1. Mn4Ru2SiGe (space group P-4m2): rev-vdW-DF2 (remark: doubtful) magnetic moment per atom 0.50 μ_B/atom
2. orthorhombic O4 Ru1 W1 (space group Cmmm, orthorhombic), (100)-oriented surface, slab thickness = 6.8 Å: PW91 (remark: doubtful: it includes the strain energy of another functional's geometry) surface energy γ 1.09 J/m^2
3. tetragonal Ag1 Cu1 Zn2 (space group P4/mmm, tetragonal): PBE a-axis length 3.014 Å, length of lattice vector c 6.431 Å, ρ 8.588 g/cm^3, average nearest-neighbor distance ⟨dNN⟩ 2.621 Å, smallest interatomic separation 2.569 Å
4. orthorhombic Hf2 Y1 Zr1 (space group Pmm2, orthorhombic), Hf_Zr[0], cell size N_atoms = 32: PBEsol electronic density of states near the Fermi level (within about 0.4 eV) 0.962 states/eV per atom
5. tetragonal ordered Ge0.5Si0.5O2 (space group I41md, tetragonal), (110)-oriented surface, slab thickness = 4.3 Å: RPBE calculated minimum direct band gap 2.757 eV
6. trigonal Cd4 Mg1 S6 Zn1 (space group P3m1, trigonal), v_S[0] (site 2 of 6), 36-atom simulation cell, with respect to the elemental phases: PET-OMAD-S (machine-learned potential) E_form 2.52 eV
7. trigonal N2 Ta1 W1 (space group P3m1, trigonal), (11-20)-oriented surface, slab thickness = 4.5 Å: PBEsol WF 3.55 eV
8. tetragonal ordered Ge0.5Si0.5S2 (space group I-4, tetragonal): PBEsol (remark: doubtful) reciprocal of the direction-averaged inverse hole effective mass 1.106 m₀
9. hexagonal Al5 H1 O8 (space group P63mc, hexagonal), Sn_Al (site 2 of 3), substitution level 1/10: HSE06 calculated width of the largest electronic gap close to EF 3.884 eV, calculated gap between the highest occupied and lowest unoccupied levels 0.000 eV
10. hexagonal C3 Hf2 Mo1 (space group P63mc, hexagonal), N_C (next to 1 Hf and 3 Mo), 16.7% N substitution: LAK (remark: doubtful: the average over energy may be far from the value at the Fermi level itself, and can even change the other way) electronic density of states near the Fermi level (within about 0.4 eV) 0.621 states/eV per atom
11. tetragonal O4 Sn1 Ti1 (space group I-4m2, tetragonal), In_Sn, substitution level 1/5: MACE-MPA-0+D3(BJ) (machine-learned potential) substitution energy E_sub 1.53 eV
12. rhombohedral ordered Mg0.75Zn0.25O (space group R-3m, rhombohedral), v_Zn[0], 32-atom simulation cell, with respect to the elemental phases: PBEsol E_form 5.44 eV